DFT results

Task: estimate the DFT-r2SCAN result for PbSe2O5 (space group No. 14) (-1.5% uniaxial deformation along [010]).
Answer: average electron effective mass 1.66 m_0

Q: What does DFT-PBE give for rutile NiF2?
A: The average electron effective mass is 2.14 m_0.